* CuHgTeI (Pna2$_1$, orthorhombic), $\mathrm{H_{i}}$ defect: the study of a defect (r2SCAN+rVV10, against HSE06's band edges) defect formation energy (DFE) with E$_F$ at the center of the band gap, under defect-favoring growth conditions 1.65 eV
* V$_2$Fe (I4/mmm, tetragonal), Cu as a dilute alloying solute: DFT (r2SCAN) solution energy of Cu relative to its pure element 0.73 eV, E$_{sol}$(Cu) at the solubility limit 0.73 eV, volume change per Cu solute atom -1.1 Å³, enthalpy of solution at saturation relative to that from the pure element 0.00 eV